DFT results

## hexagonal gallium(III) nitride, F-on-N substitution neighboring the F interstitial (F_N–F_i)
HSE06 hybrid DFT results
remark: F_i can rearrange into a lower defect
pair binding energy for Fermi level at the valence band maximum (positive means attraction): 1.37 eV
pair binding energy for Fermi level in the middle of the gap (positive means attraction): 2.83 eV
pair binding energy for Fermi level at the conduction band minimum (positive means attraction): 1.80 eV
pair binding energy for neutral defects (positive means attraction): 4.33 eV

## indium gallium zinc oxide (space group P2/m, monoclinic), Al-on-Ga substitution neighboring a Hf-on-In substitution (AlGa–HfIn), ordered arrangement of the alloy atoms
HSE06 hybrid DFT results
pair binding energy for Fermi level at the valence band maximum (positive means attraction): 0.06 eV
pair binding energy for Fermi level in the middle of the gap (positive means attraction): 0.06 eV
pair binding energy for Fermi level at the conduction band minimum (positive means attraction): 0.06 eV
pair binding energy for neutral defects (positive means attraction): 0.06 eV

## cubic cadmium(II) telluride, P-on-Te substitution neighboring a missing Te atom (PTe–VTe)
r2SCAN meta-GGA results
remark: the host may rearrange around P_Te–v_Te(-1)
pair binding energy for P_Te[-] + v_Te[0] → (P_Te-v_Te)[-] (positive means attraction): 0.17 eV

## monoclinic HfO2 (space group P21/c), F on O's site next to interstitial N
HSE06 hybrid DFT results
remark: F_O–N_i can rearrange into a lower defect; N_i can rearrange into a lower defect
pair binding energy for F_O[+] + N_i[3+] → (F_O-N_i)[4+] (positive means attraction): -0.37 eV
pair binding energy for F_O[+] + N_i[2+] → (F_O-N_i)[3+] (positive means attraction): -0.20 eV
pair binding energy for F_O[+] + N_i[+] → (F_O-N_i)[2+] (positive means attraction): -0.07 eV
pair binding energy for F_O[+] + N_i[-] → (F_O-N_i)[0] (positive means attraction): 0.58 eV

## diamond cubic elemental silicon, substitutional Ge dopant neighboring a substitutional Se dopant (GeSi–SeSi)
HSE06 hybrid DFT results
pair binding energy for Ge_Si[0] + Se_Si[2+] → (Ge_Si-Se_Si)[2+] (positive means attraction): 0.09 eV
pair binding energy for Ge_Si[0] + Se_Si[+] → (Ge_Si-Se_Si)[+] (positive means attraction): 0.06 eV
pair binding energy for Ge_Si[0] + Se_Si[0] → (Ge_Si-Se_Si)[0] (positive means attraction): 0.05 eV

## ZB gallium(III) arsenide, Cu-on-Ga substitution neighboring an O-on-As substitution (CuGa–OAs)
HSE06 hybrid DFT results
remark: the host may rearrange around O_As(-1)
pair binding energy for Fermi level at the conduction band minimum (positive means attraction): 0.52 eV

## zinc blende gallium(III) antimonide, Si-on-Sb substitution neighboring a Si-on-Sb substitution (SiSb–SiSb)
HSE06 hybrid DFT results
pair binding energy for Fermi level at the valence band maximum (positive means attraction): -0.25 eV
pair binding energy for Fermi level in the middle of the gap (positive means attraction): -0.25 eV
pair binding energy for Fermi level at the conduction band minimum (positive means attraction): -0.25 eV
pair binding energy for neutral defects (positive means attraction): -0.25 eV

## β-trisilicon tetranitride, O-on-N substitution neighboring an O-on-N substitution (ON–ON)
PBE0 results
pair binding energy for O_N[+] + O_N[+] → (O_N-O_N)[2+] (positive means attraction): -0.55 eV

## beta-gallia, C-on-O substitution neighboring a Ga self-interstitial (C_O–Ga_i)
PBE0 results
remark: C_O–Ga_i(+7) may not be converged
pair binding energy for C_O[4+] + Ga_i[3+] → (C_O-Ga_i)[7+] (positive means attraction): -2.46 eV

## zinc blende ZnSe (space group F-43m, cubic), Cl-on-Se substitution neighboring the H interstitial (Cl_Se–H_i)
r2SCAN meta-GGA results
pair binding energy for Cl_Se[+] + H_i[-] → (Cl_Se-H_i)[0] (positive means attraction): 1.05 eV

## 4H-SiC (space group P63mc), vacancy of Si next to interstitial F
HSE06 hybrid DFT results
remark: v_Si–F_i(+1) can rearrange into a lower defect; v_Si–F_i can rearrange into a lower defect; v_Si can rearrange into a lower defect
pair binding energy for Fermi level at the valence band maximum (positive means attraction): 3.63 eV

## alpha-quartz SiO2 (space group P3221), Hf on Si's site next to interstitial F
PBE0 results
remark: Hf_Si–F_i can rearrange into a lower defect; F_i can rearrange into a lower defect
pair binding energy for Hf_Si[0] + F_i[-] → (Hf_Si-F_i)[-] (positive means attraction): 0.97 eV

## monoclinic ZrO2 (space group P21/c), Ca on Zr's site next to Y on Zr's site
HSE06 hybrid DFT results
remark: the host may rearrange around Ca_Zr–Y_Zr(0); the host may rearrange around Ca_Zr(0); the host may rearrange around Y_Zr(+1)
pair binding energy for Fermi level at the host's own trapped hole's level (positive means attraction): 0.69 eV

## c-boron nitride, Be-on-B substitution neighboring the H interstitial (Be_B–H_i)
HSE06 hybrid DFT results
pair binding energy for Be_B[-] + H_i[+] → (Be_B-H_i)[0] (positive means attraction): 1.79 eV
pair binding energy for Be_B[-] + H_i[-] → (Be_B-H_i)[2-] (positive means attraction): -0.30 eV

## α-aluminium oxide (space group R-3c, rhombohedral), N-on-O substitution neighboring a Zn-on-Al substitution (NO–ZnAl)
HSE06 hybrid DFT results
pair binding energy for N_O[2+] + Zn_Al[0] → (N_O-Zn_Al)[2+] (positive means attraction): 2.15 eV
pair binding energy for N_O[+] + Zn_Al[-] → (N_O-Zn_Al)[0] (positive means attraction): 0.96 eV
pair binding energy for N_O[0] + Zn_Al[-] → (N_O-Zn_Al)[-] (positive means attraction): 0.19 eV
pair binding energy for N_O[-] + Zn_Al[-] → (N_O-Zn_Al)[2-] (positive means attraction): -0.65 eV

## bixbyite In2O3 (space group Ia-3), Ge on In's site next to Ge on In's site
HSE06 hybrid DFT results
pair binding energy for Fermi level at the host's own trapped hole's level (positive means attraction): -0.50 eV
pair binding energy for Fermi level in the middle of the gap (positive means attraction): -0.50 eV
pair binding energy for Fermi level at the conduction band minimum (positive means attraction): -0.50 eV
pair binding energy for neutral defects (positive means attraction): -0.50 eV